KCo2F6 (space group F-43m)
functional: HSE
ΔEf: -2.51 eV atom⁻¹

YCoC (space group P42/mmc)
functional: GGA-PBEsol
ΔEf: -0.35 eV atom⁻¹

manganese diiodide (space group Fd-3m, no. 227)
functional: r2SCAN+U
ΔEf: -0.86 eV atom⁻¹
measured: MnI2 (P-3m1): formation enthalpy = -242.7 kJ/mol (298 K)

LiPt (space group P-6m2, no. 187)
functional: GGA-PBE
ΔEf: -0.61 eV atom⁻¹

Cs₂VSb₂ (space group Ibam, no. 72)
functional: r2SCAN+rVV10
ΔEf: -0.46 eV atom⁻¹

AgCo2SeCl3 (space group P2221)
functional: r²SCAN
ΔEf: -0.67 eV atom⁻¹

PbO (space group P-1)
functional: r2SCAN+rVV10
ΔEf: -1.17 eV atom⁻¹
measured: PbO (litharge, tetragonal, B10 type, P4/nmm): formation enthalpy = -219.2 kJ/mol (298 K)

Ag3VF6 (space group C2/m)
functional: r2SCAN+U
ΔEf: -1.94 eV atom⁻¹